## orthorhombic Y2ZrScP2 (space group Immm), +1.6% biaxial strain in the (001) plane
DFT-r2SCAN results
DOS near EF (about ±0.2 eV): 1.095 states/eV per atom
strain energy: 5.501 meV per atom
half-trace of the in-plane stress tensor (compression negative): 2.477 GPa

## ScHfIrPd (space group F-43m)
DFT-r2SCAN results
cell volume per atom: 17 Å^3/atom

## trigonal SrPbSO6 (space group P312)
HSE06+BSE results
binding energy Eb of the lowest-energy direct exciton: 0.578 eV

## tetragonal CuAgSn (space group P4/nmm)
PET-OMat-S (machine-learned potential) results
cell volume per atom: 20 Å^3/atom